Simulation summary

With DFT-PBEsol, we obtain for Pb4 Se3 Sn1 Te2 (space group R3m) a formation energy per atom of -0.44 eV/atom.
Calculations on Hf2 N4 Ti1 V1 (space group Pmm2) with optB86b-vdW yield a D(E) averaged from about 0.2 eV below to about 0.2 eV above E_F of 0.486 states/eV per atom, a spin polarisation in the vicinity of the Fermi level of 19.33 % and a maximum local spin moment of 0.862 μ_B.